Calculated properties

With PBEsol, we obtain for V4GaIn3O16 in C2, monoclinic an enthalpy of formation of -2.10 eV/atom.
Calculations on Ga10RuLa2 in I4/mmm, tetragonal with MACE-MPA-0 (machine-learned potential) yield an enthalpy of formation of -0.49 eV/atom.
With SOGGA, we obtain for Ga2Ir2La in I4/mmm, tetragonal an enthalpy of formation of -0.69 eV/atom.
Calculations on CaCsSbCl6 in P312, trigonal with MS2 (remark: doubtful: it includes the strain energy of another functional's geometry) yield an enthalpy of formation of -1.78 eV/atom.